interstitially incorporated Ru in amorphous HfO₂, mean over cells' lowest sites by PBEsol on r2SCAN geometries (remark: not checked against measurements; a learned potential made the glass) => (+3/+2) CTL above the VBM 1.26 eV, (+2/0) CTL above the VBM 2.04 eV, acceptor ionization energy (0/−1) 3.43 eV
zinc blende CdS, substitutional C on the S site (C(S)) by G0W0@r2SCAN + r2SCAN relaxation energies (remark: a charge may not be stable; not converged with the cell's size; not checked against measurements) => (−1/−2) CTL above the VBM 2.21 eV
B1 MgO, substitutional Er on the Mg site (Er(Mg)) by r2SCAN with HSE06 band edges + a polaron self-interaction correction (remark: the host's gap may be too narrow; this method missed its lab check; 4f levels left out) => (+1/0) CTL above the VBM 6.29 eV, donor ionization energy (+1/0) 0.25 eV
h-BN in #194, substitutional Ru on the B site (Ru(B)) by r2SCAN+rVV10 with HSE06 band edges (remark: less sure for a partly filled d or f shell; the host's gap may be too narrow) => (+1/0) CTL above the VBM 2.02 eV, donor ionization energy (+1/0) 3.50 eV, acceptor ionization energy (0/−1) 3.32 eV, (0/−1) CTL below the CBM 2.19 eV, (−1/−2) CTL above the VBM 5.17 eV, (−1/−2) CTL below the CBM 0.35 eV
ferroelectric LiNbO₃ in #161, Cu in an interstitial position (Cuᵢ) by HSE06 (remark: a lower state may be missing; less sure for a partly filled d or f shell; the carriers may be the host's own; a charge may not be stable; the host's gap is unsure; the guest may have taken a host atom's site; this method missed its lab check) => (+4/+3) CTL above the VBM 0.58 eV, (+4/+3) CTL below the CBM 4.65 eV
wurtzite GaN, substitutional Pb on the Ga site (Pb(Ga)), net spin 0 μB at charge +1 and 1 μB at charge 0 by DD-r2SCAN => (+1/0) CTL above the VBM 2.90 eV, donor ionization energy (+1/0) 0.79 eV
SH-for-Se substitution in a suspended 2H-WSe₂ monolayer by HSE06 (remark: such values missed their lab check) => (+1/0) CTL above the VBM 1.25 eV, donor ionization energy (+1/0) 0.82 eV, charge-state transition energy E(+1/0) on the absolute vacuum scale -4.22 eV, acceptor ionization energy (0/−1) 2.22 eV, (0/−1) CTL below the CBM -0.14 eV, charge-state transition energy E(0/-1) on the absolute vacuum scale -3.26 eV
interstitially incorporated Cu in amorphous Al₃O₃N, mean over cells' lowest sites by PBEsol on r2SCAN geometries (remark: not checked against measurements; a learned potential made the glass; a charge between them is left out, as it didn't stay on the guest) => (+1/−1) CTL above the VBM 2.69 eV
GaAl₇N₈ in #8, substitutional Co on the Ga site (Co(Ga)), an ordered alloy by DD-RSH-CAM (remark: less sure for a partly filled d or f shell; this method missed its lab check) => (+1/0) CTL above the VBM 0.46 eV, donor ionization energy (+1/0) 5.52 eV, acceptor ionization energy (0/−1) 2.45 eV, (0/−1) CTL below the CBM 3.53 eV
zinc blende ZnS in #216, vacancy on the S sublattice (V(S)), in its lowest form at each charge by DD-r2SCAN (remark: not checked against measurements) => (+2/0) CTL above the VBM 1.93 eV, pressure dependence of the (+2/0) level above EV, d(ET − EV)/dP -125 meV/GPa, pressure coefficient of the energy separation from the (+2/0) level up to the CBM 186 meV/GPa
interstitially incorporated Ru in amorphous Si₃N₄, mean over cells' lowest sites by PBEsol on r2SCAN geometries (remark: not checked against measurements; a learned potential made the glass; the guest binds to a flaw of the glass in some cells; charge or spin leaves the guest in some cells; an electronic state is unsure; inside a band) => (+4/+3) CTL above the VBM -0.98 eV
vanadium substitutional V_Hf in free-standing ML 1T-HfS₂ by r2SCAN+rVV10 (remark: such values missed their lab check) => acceptor ionization energy (0/−1) 0.64 eV, (0/−1) CTL below the CBM 0.99 eV, charge-state transition energy E(0/-1) on the absolute vacuum scale -6.07 eV, (−1/−2) CTL above the VBM 1.80 eV, (−1/−2) CTL below the CBM -0.17 eV, charge-state transition energy E(-1/-2) on the absolute vacuum scale -4.91 eV
α-quartz SiO2 in P3221, interstitial H next to interstitial O, net spin 0 μB at charge +1 and 1 μB at charge 0, in a metastable form at charge 0 by r2SCAN (remark: this method missed its lab check) => (+1/0) CTL above the VBM 1.28 eV, donor ionization energy (+1/0) 5.33 eV
baddeleyite-type HfO₂, substitutional Co on the Hf site (Co(Hf)), in its lowest form at each charge by HSE06 (remark: not checked against measurements) => (−1/−2) CTL above the VBM 2.15 eV, pressure dependence of the (-1/-2) level above EV, d(ET − EV)/dP 26 meV/GPa, pressure coefficient of the energy separation from the (-1/-2) level up to the CBM -26 meV/GPa
O on Sb's site in free-standing monolayer antimonene (buckled honeycomb) by HSE06 (remark: a charge is only barely stable; such values missed their lab check) => (+1/0) CTL above the VBM 0.01 eV, donor ionization energy (+1/0) 1.79 eV, charge-state transition energy E(+1/0) on the absolute vacuum scale -5.23 eV
zircon-type HfSiO₄, vacancy on the Hf sublattice (V(Hf)), net spin 1 μB at charge +1 and 0 μB at charge 0 by HISS (remark: this method missed its lab check) => (+1/0) CTL above the VBM 1.61 eV, donor ionization energy (+1/0) 6.60 eV